Calculated properties

Mo3Ru (Pm-3n) by r²SCAN => net magnetic moment 0.00 μB per atom
HfN2Ra (I-42d) by r²SCAN => net magnetic moment 0.00 μB per atom
CoHfO6Sm2 (P21/c) by r2SCAN+U+rVV10 (remark: 4f moments left out) => net magnetic moment 0.00 μB per atom
P3S6Tm6Y (P-31m) by r²SCAN (remark: 4f moments left out) => net magnetic moment 0.00 μB per atom
HfPd6Y (P63/mmc) by r²SCAN => net magnetic moment 0.00 μB per atom
Mg3O6W (Pc) by r2SCANh => net magnetic moment 0.00 μB per atom
CdHgPd4Y (Cmmm) by r²SCAN => net magnetic moment 0.00 μB per atom
Ir2Mg3O24Pt3Ru4 (Immm) by r²SCAN => net magnetic moment 0.00 μB per atom